{"compound": "CsInTe2", "space_group": "I4/mcm, no. 140", "method": "r2SCAN", "calculated direct gap E_g^dir [eV]": 1.95}
{"compound": "Y2Mo4O15", "space_group": "P21/c", "method": "r2SCAN", "bulk modulus B_0 [GPa]": 47}
{"compound": "Cl4MnNa(10-1) slab", "space_group": "C2/c, no. 15", "method": "r2SCAN+rVV10", "specific surface energy [J/m2]": 0.1}
{"compound": "Ba3In2O6", "space_group": "I4/mmm, no. 139", "method": "r2SCAN", "lattice thermal conductivity along the a axis at 300 K from the Boltzmann transport equation with r2SCAN [W/m-K]": 2.62, "b-axis lattice thermal conductivity at 300 K from the Boltzmann transport equation with r2SCAN [W/m-K]": 2.62, "c-axis phonon thermal conductivity κ_ph at T = 300 K (Boltzmann transport equation, r²SCAN meta-GGA) [W/m-K]": 1.89, "κ-weighted median phonon MFP (r2SCAN, BTE, 300 K) [nm]": 10.7, "Tr(κ_L)/3 of the isotopically pure material at 300 K (BTE, r2SCAN functional) [W/m-K]": 2.38, "four-phonon scattering fraction for heat-carrying modes at 300 K from the Boltzmann transport equation with r2SCAN [%]": 19.2}
{"compound": "AlReSi", "space_group": "P4/nmm, no. 129", "method": "r2SCAN", "magnetic moment per atom [Bohr magnetons per atom]": 0.0}
{"compound": "AgBiP2Se6", "space_group": "R-3, no. 148", "method": "an optimally tuned hybrid (PBE-based, with a spin-orbit correction)", "calculated direct–fundamental bandgap difference (optimally tuned hybrid functional) [eV]": 0.00}
{"compound": "Ni3RhSi4", "space_group": "Pm, no. 6", "method": "r2SCAN", "Drude plasma frequency calculated with r2SCAN [eV]": 4.26, "300 K resistivity of 8-nm-wide square nanowires calculated with the r²SCAN functional [μΩ cm]": 26.7, "phonon-limited electrical resistivity at 77 K from the Ziman formula [μΩ cm]": 8.08, "τ_Drude (300 K, r2SCAN) [fs]": 7.2, "phonon-limited temperature coefficient of resistivity α (r2SCAN, 300 K) [% per K]": 0.348, "r2SCAN electrical resistivity anisotropy ratio (max/min)": 3.70}
{"compound": "CaGaZn", "space_group": "Imm2, no. 44", "method": "r2SCAN with the coupling to phonons", "γ (r2SCAN, with SOC correction if any) [mJ/(mol K²)]": 3.06}
{"compound": "AgHg2InTe4", "space_group": "I-42m, no. 121", "method": "HSE06+D3", "formation energy [eV atom⁻¹]": -0.2}
{"compound": "Ba2P2Se6 (barium hexaselenodiphosphate(IV))", "space_group": "P21/c, no. 14", "method": "a photodiode's simulation (drift-diffusion, with HSE06's gap and AMSET on r2SCAN's bands)", "photodetector bandwidth [GHz]": 0.98, "bandwidth-efficiency product [GHz]": 0.98, "J_sat [A/cm²]": 86.8, "quantum efficiency at a wavelength of 213 nm [%]": 100}
{"compound": "BaCdSe2", "space_group": "Pnma, no. 62", "method": "TASK", "calculated direct–fundamental bandgap difference (TASK) [eV]": 0.00}
{"compound": "InScZr2", "space_group": "I4/mmm, no. 139", "method": "r2SCAN+rVV10", "bulk modulus B_0 [GPa]": 89}